DFT results

otherwise clean Si(001)-(2×1) surface, reaction PH2* → PH* + H* (decomposition of an adsorbed fragment; the group's H moves to a surface Si atom that is two bonds from its site, and its P atom bonds to a surface Si atom that is two bonds from its site) at the two atoms of one dimer (Si-PH2 and Si-H), 2.36 nm² simulation cell / r2SCAN+rVV10 (remark: this method missed its lab check on barriers; a bare dimer is flat rather than buckled in some state; a spin crossing wasn't calculated) / Ea: 0.95 eV